{"compound": "InGaAsSb", "space_group": "R3m", "system": "(11-20) facet, film thickness 4.4 Å", "method": "PBEsol", "remark": "doubtful: it includes the strain energy of another functional's geometry", "surface energy σ [J/m2]": 0.47}
{"compound": "HfZrO4", "space_group": "I41/a", "system": "(110) surface, 3.6 Å film", "method": "MACE-MPA-0 (machine-learned potential)", "surface energy σ [J/m2]": 0.83}
{"compound": "Al6As5P", "space_group": "Cm", "system": "(010) surface, 6.0 Å film", "method": "PBE", "surface energy σ [J/m2]": 0.77}
{"compound": "Na2PtO2", "space_group": "Immm", "system": "(010) facet, film thickness 7.0 Å", "method": "PBE", "surface energy σ [J/m2]": 0.69}